{"formula": "Mg9 Na7 Sr8", "sg": "#164", "xc": "r2SCAN, at 300 K with vibrations", "phonon-corrected volume V at 300 K from the r2SCAN meta-GGA [Å³/atom]": 36.66}